Calculated properties

Q: What does r²SCAN give for CuMnSbO4 (space group Pnma)?
A: The net spin moment is 0.7 μ_B/atom.